Computed values

Calculations on ordered Nb2Se1.5S1.5 (Pm) (1:1 superlattice) with r2SCAN yield a ρ of 6.011 g/cm³, a mean nearest-neighbour (NN) spacing of 2.498 Å, an a-axis length of 6.422 Å, a b lattice parameter of 3.418 Å, a cell length c of 9.145 Å and a β (conventional cell) of 104.1 deg.
Calculations on Pd2S (P63/mmc) with r2SCAN yield a ρ of 8.516 g/cm³, a mean nearest-neighbour (NN) spacing of 2.456 Å, an a-axis length of 3.503 Å, a cell length c of 8.986 Å and a mean S–neighbor distance (6 nearest neighbors) of 2.456 Å.
With rev-vdW-DF2, we obtain for MnCrS4 (P-3m1) (2:2 superlattice) a ρ of 4.045 g/cm³, a mean nearest-neighbour (NN) spacing of 2.277 Å, an a-axis length of 3.050 Å, a cell length c of 23.97 Å, a mean Cr–neighbor distance (6 nearest neighbors) of 2.289 Å and a mean Mn–neighbor distance (6 nearest neighbors) of 2.266 Å.
Calculations on OsAl2 (Pnma) with r2SCAN yield a ρ of 9.693 g/cm³, a mean nearest-neighbour (NN) spacing of 2.580 Å, an a-axis length of 5.049 Å, a b lattice parameter of 4.165 Å, a cell length c of 7.957 Å and a mean Os–neighbor distance (10 nearest neighbors) of 2.643 Å.
With r2SCAN, we obtain for Nb3V3Ru2 (Amm2) (1:1 superlattice) a ρ of 8.739 g/cm³, a mean nearest-neighbour (NN) spacing of 2.680 Å, an a-axis length of 4.369 Å, a b lattice parameter of 6.259 Å, a cell length c of 8.805 Å and a mean Nb–neighbor distance (8 nearest neighbors) of 2.695 Å.
With r2SCAN, we obtain for NbVRu4Zn2 (P4/mmm) (1:1 superlattice) a ρ of 10.08 g/cm³, a mean nearest-neighbour (NN) spacing of 2.622 Å, an a-axis length of 3.074 Å, a cell length c of 11.84 Å, a mean V–neighbor distance (8 nearest neighbors) of 2.599 Å and a mean Nb–neighbor distance (8 nearest neighbors) of 2.665 Å.
Calculations on Mg3Cd3SeSTe4 (Cm) (2 + 2 superlattice) with HSE06 yield a ρ of 4.580 g/cm³, a mean nearest-neighbour (NN) spacing of 2.676 Å, an a-axis length of 19.19 Å, a b lattice parameter of 4.482 Å, a cell length c of 17.89 Å and a β (conventional cell) of 103.5 deg.
With HSE06, we obtain for ZnGa2Se2S2 (Cmm2) (1:1 superlattice) a ρ of 4.480 g/cm³, a mean nearest-neighbour (NN) spacing of 2.348 Å, an a-axis length of 7.474 Å, a b lattice parameter of 7.645 Å, a cell length c of 5.538 Å and a mean Se–neighbor distance (3 nearest neighbors) of 2.429 Å.
Calculations on Cu2Ni2InSb (P-4m2) (2:2 superlattice) with r2SCAN yield a ρ of 9.155 g/cm³, a mean nearest-neighbour (NN) spacing of 2.581 Å, an a-axis length of 4.924 Å, a cell length c of 7.197 Å, a mean Cu–neighbor distance (6 nearest neighbors) of 2.484 Å and a mean Ni–neighbor distance (6 nearest neighbors) of 2.495 Å.
Calculations on HfZrTi2Te8 (P21/m) (2:2 superlattice) with r2SCAN+D3(BJ) yield a ρ of 6.663 g/cm³, a mean nearest-neighbour (NN) spacing of 2.804 Å, an a-axis length of 6.724 Å, a b lattice parameter of 3.884 Å, a cell length c of 26.45 Å and a β (conventional cell) of 90.17 deg.
With r2SCAN, we obtain for BaPtGaGe2 (I4mm) a ρ of 8.364 g/cm³, a mean nearest-neighbour (NN) spacing of 2.717 Å, an a-axis length of 4.582 Å, a cell length c of 10.35 Å and a mean Ge–neighbor distance (4 nearest neighbors) of 2.644 Å.
With r2SCAN+D3(BJ), we obtain for W2HfVS8 (Pma2) (2:2 superlattice) a ρ of 6.275 g/cm³, a mean nearest-neighbour (NN) spacing of 2.404 Å, an a-axis length of 3.245 Å, a b lattice parameter of 24.56 Å, a cell length c of 5.668 Å and a mean V–neighbor distance (6 nearest neighbors) of 2.376 Å.